crystal & symmetry & case & theory & result \\
\hline
Sc$_2$TaC$_2$ & C2/c, no. 15 & -3% biaxial strain in the (001) plane & HISS+SOC & volume per atom 13.7 Å³ per atom \\
Cd3ZnS2Te2 & R3m & - & DFT-HSE06 & formation energy from the elements -0.67 eV/atom \\
Ag$_2$CuAl$_9$ & C2/m, no. 12 & - & WC & DOS near E$_F$ (about ±0.4 eV) 0.313 states/eV per atom \\
Li$_2$HgSiSeTe$_3$ & P1, no. 1 & - & DFT-PBEsol & density 5.109 g/cc; average nearest-neighbor distance 2.488 angstrom; lattice parameter a 7.045 angstrom; b 7.297 angstrom; unit-cell parameter c 9.251 angstrom; average Li-site bond length (first coordination sphere) 2.851 angstrom \\
Mo$_2$Co$_5$Ru & Amm2, no. 38 & - & DFT-PBEsol & formation energy from the elements -0.08 eV/atom \\
Ta$_4$VTi$_5$ & P4/mmm, no. 123 & - & DFT-PBEsol & bulk modulus B$_0$ 156 GPa \\
La2FeTe & R-3m & on the lattice of La2GaTe & DFT-r2SCAN & c$_{12}$ 24.58 GPa; c$_{13}$ 28.42 GPa; c$_{33}$ 63.67 GPa; c$_{44}$ 16.28 GPa; largest local magnetic moment (spin contribution) 2.484 μB; Poisson's ratio (Hill) 0.352 \\
IrPt12Ga3 & P4/mmm & - & DFT-PBEsol & volume per atom 14.8 Å³ per atom \\